Relaxed structures from a DFT study of Cu(P(CH3)3)(acac) adsorbed on Al-terminated θ-CuAl2(001) precovered with 15.9 Al per nm²

They can include metastable forms and reference structures, such as a clean host or a free molecule. Learned potentials proposed many of the starting structures, and made any amorphous part.

A slab (Al109C8Cu31H16O2P), relaxed in rev-vdW-DF2 with the first 60 atoms held:
167
Lattice="13.5152 0 0 0 13.5152 0 0 0 30" pbc="T T F"
Al 2.275 0.068 6
Al 5.474 0.428 6
Al 13.447 2.275 6
Al 3.131 2.635 6
Al 7.681 2.771 6
Al 10.88 3.131 6
Al 5.338 4.978 6
Al 8.537 5.338 6
Al 13.087 5.474 6
Al 2.771 5.834 6
Al 10.744 7.681 6
Al 0.428 8.041 6
Al 4.978 8.177 6
Al 8.177 8.537 6
Al 2.635 10.384 6
Al 5.834 10.744 6
Al 10.384 10.88 6
Al 0.068 11.24 6
Al 8.041 13.087 6
Al 11.24 13.447 6
Cu 0 0 7.218
Cu 9.461 1.352 7.218
Cu 5.406 2.703 7.218
Cu 1.352 4.055 7.218
Cu 10.812 5.406 7.218
Cu 6.758 6.758 7.218
Cu 2.703 8.109 7.218
Cu 12.164 9.461 7.218
Cu 8.109 10.812 7.218
Cu 4.055 12.164 7.218
Al 3.987 0.924 8.435
Al 7.186 1.284 8.435
Al 11.736 1.419 8.435
Al 1.419 1.779 8.435
Al 9.393 3.627 8.435
Al 12.591 3.987 8.435
Al 3.627 4.122 8.435
Al 6.826 4.482 8.435
Al 1.284 6.33 8.435
Al 4.482 6.69 8.435
Al 9.033 6.826 8.435
Al 12.232 7.186 8.435
Al 6.69 9.033 8.435
Al 9.889 9.393 8.435
Al 0.924 9.529 8.435
Al 4.122 9.889 8.435
Al 12.096 11.736 8.435
Al 1.779 12.096 8.435
Al 6.33 12.232 8.435
Al 9.529 12.591 8.435
Cu 0 0 9.653
Cu 9.461 1.352 9.653
Cu 5.406 2.703 9.653
Cu 1.352 4.055 9.653
Cu 10.812 5.406 9.653
Cu 6.758 6.758 9.653
Cu 2.703 8.109 9.653
Cu 12.164 9.461 9.653
Cu 8.109 10.812 9.653
Cu 4.055 12.164 9.653
Al 7.693 2.797 10.787
Al 10.94 3.109 10.781
Al 5.314 4.955 10.814
Al 8.536 5.358 10.85
Al 13.071 5.475 10.823
Al 2.757 5.811 10.771
Al 0.395 8.015 10.799
Al 4.98 8.199 10.791
Al 8.216 8.513 10.823
Al 2.653 10.406 10.797
Al 5.844 10.736 10.803
Al 10.364 10.854 10.843
Al 0.106 11.25 10.766
Al 8.04 13.104 10.805
Al 11.236 13.42 10.792
Al 2.288 0.093 10.858
Al 5.435 0.459 10.857
Al 13.511 2.254 10.884
Al 3.116 2.625 10.866
Al 10.73 7.673 10.877
Cu 0.026 0.015 12.146
Cu 9.502 1.32 12.056
Cu 1.329 4.062 12.137
Cu 10.772 5.422 12.138
Cu 6.704 6.71 12.127
Cu 2.684 8.153 12.11
Cu 12.136 9.435 12.12
Cu 8.138 10.839 12.145
Cu 5.398 2.697 12.153
Cu 4.072 12.151 12.153
Al 4.297 6.527 12.926
Al 0.959 9.697 12.941
Al 12.023 11.776 12.947
Al 9.365 3.566 12.997
Al 1.213 6.399 13.046
Al 6.688 9.02 13.008
Al 6.406 12.422 12.957
Al 11.69 1.399 13.133
Al 12.527 3.934 13.055
Al 4.159 9.847 13.147
Al 7.361 1.396 13.172
Al 6.851 4.467 13.171
Al 9.492 12.646 13.245
Al 3.904 0.927 13.296
Al 1.42 1.825 13.333
Al 3.538 3.972 13.317
Al 8.954 6.763 13.333
Al 12.134 7.163 13.254
Al 9.816 9.341 13.287
Al 1.86 12.211 13.271
Al 5.561 2.624 14.74
Al 6.259 6.716 14.739
Al 12.26 9.617 14.658
Al 1.124 4.265 14.824
Al 2.558 8.305 14.848
Al 7.805 10.936 14.796
Al 4.414 12.084 14.756
Al 13.474 13.482 14.788
Al 10.699 5.047 14.86
Al 9.662 1.214 15.168
Al 6.783 0.058 15.424
Al 8.21 3.408 15.403
Al 3.537 5.872 15.405
Al 8.168 8.392 15.424
Al 5.58 9.342 15.439
Al 1.011 10.66 15.416
Al 11.217 12.371 15.435
Al 12.084 2.735 15.468
Al 0.314 6.812 15.551
Al 11.221 7.456 15.869
Al 10.106 10.038 16.126
Al 1.055 1.938 16.219
Al 3.39 3.343 16.2
Al 2.21 12.882 16.225
Al 4.392 0.822 16.333
Al 8.473 5.922 16.308
Al 5.962 4.674 16.459
Al 3.406 10.306 16.582
Al 8.895 12.557 16.717
Cu 9.459 7.941 17.492
H 12.019 5.371 18.264
O 8.562 12.384 18.466
O 8.516 9.514 18.563
H 6.866 7.606 18.8
H 5.447 8.703 18.755
H 6.617 0.641 18.851
H 10.5 4.686 18.889
H 12.781 8.115 18.956
C 7.349 9.697 19.008
C 11.306 5.403 19.102
P 10.606 7.088 19.246
C 6.428 8.52 19.224
C 7.453 12.215 19.153
C 6.853 10.99 19.375
C 6.848 13.478 19.69
C 12.043 8.097 19.771
H 5.891 11.008 19.891
H 11.822 5.113 20.03
H 11.708 9.127 19.955
H 7.59 0.479 20.322
H 6.25 8.376 20.303
H 5.935 13.296 20.27
H 8.75 6.308 20.607
H 12.511 7.691 20.681
C 9.596 6.989 20.775
H 9.199 7.987 21.006
H 10.193 6.626 21.625

A slab (Al109C8Cu31H16O2P), relaxed in rev-vdW-DF2 with the first 60 atoms held:
167
Lattice="13.5152 0 0 0 13.5152 0 0 0 30" pbc="T T F"
Al 2.275 0.068 6
Al 5.474 0.428 6
Al 13.447 2.275 6
Al 3.131 2.635 6
Al 7.681 2.771 6
Al 10.88 3.131 6
Al 5.338 4.978 6
Al 8.537 5.338 6
Al 13.087 5.474 6
Al 2.771 5.834 6
Al 10.744 7.681 6
Al 0.428 8.041 6
Al 4.978 8.177 6
Al 8.177 8.537 6
Al 2.635 10.384 6
Al 5.834 10.744 6
Al 10.384 10.88 6
Al 0.068 11.24 6
Al 8.041 13.087 6
Al 11.24 13.447 6
Cu 0 0 7.218
Cu 9.461 1.352 7.218
Cu 5.406 2.703 7.218
Cu 1.352 4.055 7.218
Cu 10.812 5.406 7.218
Cu 6.758 6.758 7.218
Cu 2.703 8.109 7.218
Cu 12.164 9.461 7.218
Cu 8.109 10.812 7.218
Cu 4.055 12.164 7.218
Al 3.987 0.924 8.435
Al 7.186 1.284 8.435
Al 11.736 1.419 8.435
Al 1.419 1.779 8.435
Al 9.393 3.627 8.435
Al 12.591 3.987 8.435
Al 3.627 4.122 8.435
Al 6.826 4.482 8.435
Al 1.284 6.33 8.435
Al 4.482 6.69 8.435
Al 9.033 6.826 8.435
Al 12.232 7.186 8.435
Al 6.69 9.033 8.435
Al 9.889 9.393 8.435
Al 0.924 9.529 8.435
Al 4.122 9.889 8.435
Al 12.096 11.736 8.435
Al 1.779 12.096 8.435
Al 6.33 12.232 8.435
Al 9.529 12.591 8.435
Cu 0 0 9.653
Cu 9.461 1.352 9.653
Cu 5.406 2.703 9.653
Cu 1.352 4.055 9.653
Cu 10.812 5.406 9.653
Cu 6.758 6.758 9.653
Cu 2.703 8.109 9.653
Cu 12.164 9.461 9.653
Cu 8.109 10.812 9.653
Cu 4.055 12.164 9.653
Al 5.451 0.457 10.823
Al 7.702 2.793 10.793
Al 10.944 3.108 10.781
Al 5.304 4.961 10.802
Al 13.086 5.499 10.822
Al 2.728 5.83 10.796
Al 10.699 7.679 10.845
Al 0.396 8.049 10.833
Al 4.989 8.194 10.779
Al 8.188 8.513 10.849
Al 2.623 10.4 10.817
Al 5.844 10.733 10.796
Al 10.346 10.832 10.847
Al 0.108 11.224 10.793
Al 8.056 13.105 10.812
Al 11.234 13.399 10.762
Al 2.295 0.064 10.867
Al 0.008 2.257 10.874
Al 3.118 2.612 10.86
Al 8.543 5.356 10.854
Cu 9.528 1.292 12.105
Cu 5.403 2.691 12.135
Cu 10.782 5.405 12.109
Cu 6.718 6.712 12.139
Cu 2.651 8.161 12.128
Cu 12.115 9.439 12.105
Cu 4.088 12.13 12.114
Cu 0.057 13.498 12.12
Cu 1.349 4.077 12.158
Cu 8.103 10.837 12.173
Al 4.334 6.555 12.905
Al 11.964 11.793 12.893
Al 6.388 12.467 12.927
Al 9.391 3.579 13.013
Al 4.269 9.809 13.03
Al 11.773 1.401 13.074
Al 12.534 3.954 13.061
Al 7.358 1.411 13.178
Al 6.87 4.453 13.158
Al 1.186 6.401 13.16
Al 12.099 7.166 13.175
Al 6.824 8.934 13.201
Al 0.871 9.653 13.15
Al 3.967 0.868 13.263
Al 1.487 1.78 13.251
Al 3.602 4.016 13.278
Al 9.711 9.302 13.306
Al 1.872 12.1 13.253
Al 8.97 6.687 13.373
Al 9.435 12.616 13.376
Al 12.005 9.562 14.608
Al 5.526 2.612 14.723
Al 2.672 8.249 14.713
Al 4.436 11.962 14.746
Al 13.513 13.479 14.717
Al 1.228 4.125 14.778
Al 6.299 6.71 14.75
Al 7.655 10.953 14.817
Al 9.82 1.346 15.028
Al 10.684 4.845 15.068
Al 6.673 0.075 15.43
Al 8.138 3.341 15.383
Al 3.632 5.872 15.375
Al 11.351 12.253 15.414
Al 12.289 2.627 15.483
Al 13.137 6.179 15.453
Al 10.483 7.509 15.576
Al 5.358 9.377 15.564
Al 0.527 10.717 15.726
Al 7.844 8.508 15.986
Al 2.221 12.715 16.013
Al 1.264 1.803 16.192
Al 9.914 10.146 16.219
Al 4.271 0.794 16.262
Al 3.466 3.383 16.268
Al 8.43 5.884 16.256
Al 5.963 4.655 16.491
Al 8.95 12.709 16.474
Al 3.071 10.116 16.608
O 0.004 7.166 16.904
Cu 11.98 8.833 17.094
O 0.339 9.953 17.352
H 1.415 4.971 17.671
C 0.963 7.073 17.879
C 1.55 9.583 18.039
C 1.642 8.147 18.358
C 1.127 5.699 18.452
H 0.168 5.341 18.867
H 8.864 8.715 18.998
H 1.73 11.532 18.989
H 2.378 7.913 19.135
H 1.89 5.674 19.242
H 9.542 7.106 19.336
P 11.283 8.802 19.262
C 1.719 10.468 19.273
H 10.477 11.088 19.377
C 9.599 8.169 19.609
H 2.658 10.24 19.799
H 12.193 10.983 19.834
C 11.212 10.501 19.948
H 0.884 10.318 19.983
H 12.255 6.818 20.27
C 12.273 7.89 20.513
H 13.316 8.228 20.484
H 9.35 8.29 20.674
H 10.923 10.49 21.01
H 11.855 8.039 21.52

A slab (Al109C8Cu31H16O2P), relaxed in rev-vdW-DF2 with the first 60 atoms held:
167
Lattice="13.5152 0 0 0 13.5152 0 0 0 30" pbc="T T F"
Al 2.275 0.068 6
Al 5.474 0.428 6
Al 13.447 2.275 6
Al 3.131 2.635 6
Al 7.681 2.771 6
Al 10.88 3.131 6
Al 5.338 4.978 6
Al 8.537 5.338 6
Al 13.087 5.474 6
Al 2.771 5.834 6
Al 10.744 7.681 6
Al 0.428 8.041 6
Al 4.978 8.177 6
Al 8.177 8.537 6
Al 2.635 10.384 6
Al 5.834 10.744 6
Al 10.384 10.88 6
Al 0.068 11.24 6
Al 8.041 13.087 6
Al 11.24 13.447 6
Cu 0 0 7.218
Cu 9.461 1.352 7.218
Cu 5.406 2.703 7.218
Cu 1.352 4.055 7.218
Cu 10.812 5.406 7.218
Cu 6.758 6.758 7.218
Cu 2.703 8.109 7.218
Cu 12.164 9.461 7.218
Cu 8.109 10.812 7.218
Cu 4.055 12.164 7.218
Al 3.987 0.924 8.435
Al 7.186 1.284 8.435
Al 11.736 1.419 8.435
Al 1.419 1.779 8.435
Al 9.393 3.627 8.435
Al 12.591 3.987 8.435
Al 3.627 4.122 8.435
Al 6.826 4.482 8.435
Al 1.284 6.33 8.435
Al 4.482 6.69 8.435
Al 9.033 6.826 8.435
Al 12.232 7.186 8.435
Al 6.69 9.033 8.435
Al 9.889 9.393 8.435
Al 0.924 9.529 8.435
Al 4.122 9.889 8.435
Al 12.096 11.736 8.435
Al 1.779 12.096 8.435
Al 6.33 12.232 8.435
Al 9.529 12.591 8.435
Cu 0 0 9.653
Cu 9.461 1.352 9.653
Cu 5.406 2.703 9.653
Cu 1.352 4.055 9.653
Cu 10.812 5.406 9.653
Cu 6.758 6.758 9.653
Cu 2.703 8.109 9.653
Cu 12.164 9.461 9.653
Cu 8.109 10.812 9.653
Cu 4.055 12.164 9.653
Al 2.289 0.078 10.848
Al 7.688 2.787 10.813
Al 10.902 3.106 10.796
Al 5.303 4.979 10.826
Al 8.515 5.329 10.829
Al 13.093 5.483 10.787
Al 2.74 5.836 10.836
Al 10.72 7.669 10.802
Al 0.412 8.018 10.8
Al 4.972 8.213 10.777
Al 8.184 8.521 10.82
Al 2.659 10.402 10.834
Al 5.832 10.761 10.799
Al 10.374 10.895 10.796
Al 0.103 11.246 10.763
Al 11.229 13.418 10.782
Al 5.468 0.448 10.861
Al 0.007 2.239 10.852
Al 3.129 2.626 10.882
Al 8.065 13.104 10.859
Cu 12.134 9.437 12.049
Cu 9.502 1.328 12.137
Cu 5.382 2.743 12.147
Cu 1.363 4.055 12.136
Cu 10.779 5.411 12.14
Cu 6.722 6.759 12.117
Cu 2.641 8.148 12.142
Cu 8.136 10.846 12.148
Cu 0.027 13.458 12.128
Cu 4.08 12.155 12.151
Al 4.382 6.638 12.949
Al 0.925 9.74 12.936
Al 11.801 1.409 13.015
Al 12.543 3.913 12.961
Al 12.289 7.135 13.031
Al 6.569 9.113 12.972
Al 11.969 11.751 12.977
Al 6.417 12.371 13.039
Al 9.332 3.631 13.116
Al 9.806 9.297 13.053
Al 3.929 0.935 13.234
Al 7.27 1.379 13.153
Al 8.977 6.738 13.2
Al 1.415 1.713 13.278
Al 3.565 4.106 13.344
Al 6.812 4.534 13.262
Al 1.312 6.33 13.29
Al 4.025 9.89 13.288
Al 1.87 12.233 13.335
Al 9.444 12.629 13.411
Al 12.114 9.436 14.529
Al 5.441 2.658 14.736
Al 1.074 4.035 14.696
Al 6.565 6.964 14.734
Al 11.007 5.225 14.823
Al 7.989 10.789 14.845
Al 4.38 12.164 14.773
Al 13.326 13.413 14.849
Al 9.861 1.385 14.909
Al 2.399 8.273 14.854
Al 12.211 2.704 15.377
Al 7.997 3.111 15.431
Al 9.004 8.347 15.447
Al 0.783 10.653 15.429
Al 6.611 0.118 15.499
Al 4.079 6.149 15.485
Al 5.739 9.429 15.508
Al 11.297 11.77 15.587
Al 12.846 7.14 15.669
Al 8.582 5.717 15.924
Al 1.175 1.814 16.183
Al 3.306 3.587 16.206
Al 2.15 12.766 16.198
Al 4.169 0.95 16.303
Al 1.618 6.064 16.308
Al 8.986 12.822 16.306
Al 6.128 4.738 16.403
Al 3.371 10.238 16.382
Cu 10.591 6.896 16.715
Al 11.173 9.294 17.088
O 12.705 9.583 18.102
H 9.91 3.797 18.397
H 11.686 3.894 18.408
O 10.052 9.856 18.453
P 10.679 6.07 18.795
C 10.773 4.244 18.913
H 1.186 11.236 18.893
C 12.809 10.32 19.164
H 13.03 6.39 19.32
H 8.325 6.055 19.383
C 10.376 10.614 19.456
H 8.741 11.956 19.516
H 1.261 9.64 19.643
C 0.687 10.579 19.631
C 9.229 6.487 19.837
C 12.087 6.599 19.847
C 11.701 10.87 19.827
H 9.11 7.579 19.86
H 10.786 3.915 19.964
H 12.024 7.682 20.022
C 9.225 11.224 20.189
H 8.47 10.456 20.409
H 0.719 11.059 20.616
H 11.882 11.503 20.695
H 12.08 6.073 20.814
H 9.347 6.102 20.862
H 9.532 11.731 21.11

A slab (Al109C8Cu31H16O2P), relaxed in rev-vdW-DF2 with the first 60 atoms held:
167
Lattice="13.5152 0 0 0 13.5152 0 0 0 30" pbc="T T F"
Al 2.275 0.068 6
Al 5.474 0.428 6
Al 13.447 2.275 6
Al 3.131 2.635 6
Al 7.681 2.771 6
Al 10.88 3.131 6
Al 5.338 4.978 6
Al 8.537 5.338 6
Al 13.087 5.474 6
Al 2.771 5.834 6
Al 10.744 7.681 6
Al 0.428 8.041 6
Al 4.978 8.177 6
Al 8.177 8.537 6
Al 2.635 10.384 6
Al 5.834 10.744 6
Al 10.384 10.88 6
Al 0.068 11.24 6
Al 8.041 13.087 6
Al 11.24 13.447 6
Cu 0 0 7.218
Cu 9.461 1.352 7.218
Cu 5.406 2.703 7.218
Cu 1.352 4.055 7.218
Cu 10.812 5.406 7.218
Cu 6.758 6.758 7.218
Cu 2.703 8.109 7.218
Cu 12.164 9.461 7.218
Cu 8.109 10.812 7.218
Cu 4.055 12.164 7.218
Al 3.987 0.924 8.435
Al 7.186 1.284 8.435
Al 11.736 1.419 8.435
Al 1.419 1.779 8.435
Al 9.393 3.627 8.435
Al 12.591 3.987 8.435
Al 3.627 4.122 8.435
Al 6.826 4.482 8.435
Al 1.284 6.33 8.435
Al 4.482 6.69 8.435
Al 9.033 6.826 8.435
Al 12.232 7.186 8.435
Al 6.69 9.033 8.435
Al 9.889 9.393 8.435
Al 0.924 9.529 8.435
Al 4.122 9.889 8.435
Al 12.096 11.736 8.435
Al 1.779 12.096 8.435
Al 6.33 12.232 8.435
Al 9.529 12.591 8.435
Cu 0 0 9.653
Cu 9.461 1.352 9.653
Cu 5.406 2.703 9.653
Cu 1.352 4.055 9.653
Cu 10.812 5.406 9.653
Cu 6.758 6.758 9.653
Cu 2.703 8.109 9.653
Cu 12.164 9.461 9.653
Cu 8.109 10.812 9.653
Cu 4.055 12.164 9.653
Al 0.117 11.239 10.749
Al 5.446 0.455 10.834
Al 7.687 2.801 10.791
Al 10.935 3.104 10.781
Al 5.329 4.959 10.832
Al 8.537 5.357 10.843
Al 13.074 5.476 10.805
Al 2.769 5.822 10.794
Al 0.378 8.015 10.774
Al 4.98 8.215 10.776
Al 8.206 8.516 10.828
Al 2.658 10.388 10.836
Al 5.821 10.737 10.806
Al 10.361 10.851 10.828
Al 8.05 13.108 10.8
Al 11.237 13.404 10.783
Al 2.292 0.08 10.869
Al 0.01 2.258 10.867
Al 3.134 2.638 10.862
Al 10.725 7.667 10.854
Cu 0.046 0.005 12.134
Cu 9.503 1.311 12.098
Cu 10.783 5.395 12.121
Cu 6.745 6.729 12.122
Cu 2.644 8.136 12.112
Cu 12.087 9.414 12.125
Cu 8.115 10.861 12.141
Cu 5.396 2.711 12.162
Cu 1.378 4.068 12.172
Cu 4.05 12.118 12.151
Al 4.362 6.617 12.915
Al 0.884 9.679 12.932
Al 12.054 11.751 12.933
Al 6.38 12.439 12.946
Al 9.328 3.598 12.98
Al 12.572 3.945 13.045
Al 1.072 6.426 13.009
Al 6.637 9.056 13.011
Al 11.749 1.425 13.06
Al 3.915 0.923 13.194
Al 7.317 1.407 13.165
Al 6.815 4.481 13.23
Al 9.755 9.322 13.238
Al 9.529 12.604 13.236
Al 1.46 1.804 13.287
Al 3.626 4.087 13.304
Al 8.998 6.751 13.342
Al 11.995 7.196 13.313
Al 4.067 9.819 13.287
Al 1.823 12.163 13.295
Al 6.438 6.796 14.7
Al 12.069 9.58 14.74
Al 4.41 12.128 14.738
Al 13.419 0.04 14.782
Al 5.53 2.595 14.809
Al 1.202 4.298 14.788
Al 10.816 5.075 14.832
Al 2.367 8.154 14.796
Al 7.847 10.952 14.776
Al 9.744 1.257 14.988
Al 6.679 0.074 15.414
Al 12.095 2.72 15.435
Al 8.216 3.356 15.388
Al 3.846 6.069 15.416
Al 11.254 12.261 15.373
Al 0.044 6.728 15.521
Al 8.329 8.433 15.537
Al 5.749 9.348 15.525
Al 0.876 10.455 15.452
Al 2.129 12.673 15.999
Al 1.072 2.01 16.23
Al 3.484 3.607 16.209
Al 8.664 5.91 16.216
Al 11.02 7.478 16.164
Al 4.207 0.851 16.329
Al 3.409 10.155 16.309
Al 6.122 4.74 16.396
Al 10.043 10.157 16.459
Al 8.91 12.7 16.593
H 1.14 4.958 17.821
Cu 2.172 0.371 18.032
O 1.574 2.353 17.955
O 4.272 0.896 18.143
C 2.614 3.378 18.117
H 12.463 12.599 18.289
C 1.916 4.663 18.543
H 2.635 5.493 18.633
H 0.947 10.536 18.74
C 4.448 1.884 19.066
C 3.686 3.006 19.073
H 12.491 0.6 19.224
C 12.724 13.041 19.264
H 6.492 1.452 19.509
H 1.427 4.512 19.523
P 1.001 12.818 19.557
C 1.173 11.003 19.711
H 3.924 3.749 19.841
C 5.538 1.589 20.045
H 2.208 10.75 19.977
H 12.124 12.56 20.052
H 0.488 10.605 20.475
H 5.336 0.646 20.578
H 5.652 2.397 20.779
H 1.045 0.977 21.312
C 1.221 13.408 21.281
H 2.255 13.218 21.602
H 0.527 12.902 21.97
